Calculations on an N atom (bonded to 2 C and Ti, and to Ti of the surface; one of 2 alike) of intact adsorbed Ti(NMe2)4 on bare TiSi₂ (001) substrate (C54 phase) (adsorption density 0.64 nm⁻²) with PBEsol ΔSCF on r2SCAN+rVV10 geometries (remark: its lab check passed, but had no case like this; the thin slab distorts; the surface is metastable, as it has a lower form; partly dissociated, with a bond stretched by over 18%) yield a N 1s core-level binding energy relative to EF (calibrated against one experimental peak) of 398.25 eV. Calculations on the band of the Ga-O stretch of OH bonded to Ga (the lower in wavenumber of 2 such; one mode per cell) at the reacting site before the step O-H* + TiCl4 → O-TiCl3* + HCl on amorphous InGaZnO4 with 6.9 OH per nm² (1.2 nm² cell) with r2SCAN+rVV10 (remark: such values missed their lab check in r2SCAN+rVV10; one small patch, and a learned potential made the glass) yield a harmonic vibrational wavenumber ν̃ of 623 cm⁻¹. With hybrid DFT (HSE06), we obtain for the Zr_Al-Zr_Al complex in wurtzite AlN (P6₃mc) (charge -1, spin 1/2, about Cs symmetry, nucleus: N with 3 Al at 1.87 to 1.88 Å and 2 Zr at 2.17 to 2.62 Å, 2.62 Å from the atom with the most spin) a nitrogen-14 hyperfine interaction tensor eigenvalue closest to zero of 1.64 MHz, an intermediate-magnitude principal value of the ¹⁴N hyperfine tensor of -2.62 MHz, a ¹⁴N hyperfine A-tensor eigenvalue with the largest absolute value of -3.08 MHz and a core contribution to A_iso(¹⁴N) of -1.07 MHz. With LAK on r2SCAN geometries, we obtain for an O atom (bonded to 1 Ga and 2 Zn; 3.19 Å from the defect) at interstitial H (charge +1; as a hydroxyl; nearest metals Ga at 2.3 Å, Ga at 2.4 Å, Ga at 2.7 Å, Ga at 2.9 Å and Ga at 3.0 Å) in Ga-Zn-O in the amorphous phase (Ga:Zn at. ratio 5:1) (remark: such values missed their lab check; a learned potential made the glass) a ¹⁷O NMR quadrupolar coupling parameter C_Q of 4.59 MHz. Calculations on P substituting for Si at the (211) twin boundary in C11b MoSi₂ (Si substitutional site, 1.2 Å off the boundary plane, 1 solute/0.85 nm²) with DFT (r2SCAN) (remark: not checked against measurements) yield a bulk-to-segregation-site energy difference for the solute, substitutional in bulk MoSi₂ as reference (negative = exothermic segregation) of -0.35 eV. With r2SCAN+rVV10, we obtain for P21/c monoclinic ZrO₂ in which N occupies 1.56% and Cl occupies 1.56% of the anion sites (no external stress, supercell composition Zr₃₂O₆₂NCl) (remark: not checked against measurements) an energy difference from the polar Pca2_1 phase, E − E(Pca2_1) of -38.9 meV per formula unit. With DFT (r2SCAN), we obtain for diffusion of Cl along the fcc Cu Σ5 (310)[001] symmetric tilt GB (remark: this method missed its lab check) a ΔE_sub of Cl relative to the most stable Cl state there of 0.07 eV, an energy of the Cl–vacancy complex on Cu sites above the most stable Cl configuration there of 0.00 eV and an excess energy of interstitial or interstitialcy Cl over the most favorable Cl state there of 0.38 eV. Calculations on Cl interstitial in amorphous In-Ga-O (In:Ga = 1:2) with HSE06 (relaxed in HSE06) (remark: a learned potential made the glass; not checked against measurements; a lower hop is often missed; one hop doesn't show how mobile it is) yield a σ(Em,min) over sites, Cl single hop, q = -1 of 0.54 eV. Calculations on one impact of a neutral 25 eV Cl atom on clean TiN(100) surface (0 K slab, normal-incidence trajectory whose line lies 1.08 Å from N at the top and 1.12 Å from Ti 0.2 Å under the top) with r2SCAN molecular dynamics (remark: the total energy wasn't well conserved; an atom too slow to escape was removed all the same; one trajectory, not a mean) yield an end-of-run kinetic energy of the non-escaping atoms at t = 356 fs of 7.12 eV, a change in potential energy ΔU at the end of the trajectory, t = 356 fs of 6.61 eV and an energy transferred to the surrounding solid, modelled by damping, over the full 356 fs trajectory of 10.87 eV. Calculations on the C_O-Ti_Hf complex in orthorhombic hafnium oxide (HfO₂) (Pca2₁) (charge +1, spin 1/2, on the O site with 3 Hf at a mean 2.10 Å, about C1 symmetry, nucleus: O with 3 Hf at 2.04 to 2.12 Å, 2.64 Å from the atom with the most spin) with DD-PBE0 on HSE06 geometries (remark: this charge is never the stable one; the electron may be partly the host's own) yield a ¹⁷O A_iso of -11.3 MHz, an axial component of the ¹⁷O hyperfine tensor, (A∥ − A_iso)/2 of -3.99 MHz, a ¹⁷O quadrupolar coupling constant CQ of 1.89 MHz and a site spin magnetisation (Voronoi-cell integration) of 0.026 electrons. With DFT (r2SCAN), we obtain for defect complex of an oxygen vacancy and an added hydrogen atom near the a-HfO₂/a-SiO₂ heterointerface (distance from interface 1 into the amorphous SiO₂: 1.5 Å) (remark: one site in one model; the passivant doesn't stay bonded at the defect; its depth differs with its charge; the same calculation in HSE06 missed its lab check) a trap energy ET − EV for the +3/+1 transition, with respect to the a-HfO₂ valence band of 1.46 eV. With DFT (r2SCAN), we obtain for an In atom (bonded to 5 O; 2.90 Å from the defect) at interstitial H (charge -1; as a hydroxyl; nearest metals Ga at 2.3 Å, In at 2.7 Å, Zn at 2.7 Å, In at 2.9 Å and In at 3.0 Å) in amorphous indium gallium zinc oxide with an atomic ratio of In:Ga:Zn = 2:1:3 (remark: such values missed their lab check, which had only other elements; a learned potential made the glass; the structure isn't a minimum in HSE06; it may ionize in a larger cell; metals trap two of the electrons, and in HSE06 such forms are almost never as stable as charge +1) an indium-115 quadrupolar coupling C_Q of -222 MHz and an asymmetry parameter of the nuclear quadrupole interaction of 0.78.